Compound; Space group; System; Functional; Volume [Å³/atom]
TiW2Mo2C5; P3m1, no. 156; -; r²SCAN; 10.4
ordered Sr0.5Ca0.5AuAs; Imm2, no. 44; -; r²SCAN; 23.6
Sn3C; P63mc, no. 186; -; r²SCAN; 24.0
Ba3Sc4O9; R-3, no. 148; -; r2SCAN+rVV10; 14.3
SnTe3; P4/mmm, no. 123; -; PET-OMAD-S (machine-learned potential); 31.0
Sc2ZnAl3; R-3m; -; DFT-LDA; 16.6
ordered Sb2Se0.5Te2.5; R-3m, no. 166; -; vdW-DF3-opt1; 31.1
K2SnTaO6; Fm-3m, no. 225; -; SevenNet-l3i5 (machine-learned potential); 13.7
GaAl2BAs4; Pmm2, no. 25; -; WC; 20.4
ZrNiCuSi2; I-4m2, no. 119; [100] axis strained uniaxially by -2.4%; HSE; 13.7
ordered ZnGa0.5Al0.5; C2/m, no. 12; -; HSE; 16.2
InAl5AsSb5; P3m1, no. 156; under biaxial strain of -1.5% in the (11-20) plane; r²SCAN; 28.7